- oxygen adatom on the (111) face of rhodium with a pre-existing adlayer of 1.3 2,4-pentanedionate ligands per nm², 1.57 nm² cell, acac: acetylacetonate: RPBE//rev-vdW-DF2 (remark: the same calculation in rev-vdW-DF2 missed its lab check on clean surfaces; the clean surface's cell may differ in width) adsorption energy difference from the bare surface (positive if weaker) 0.03 eV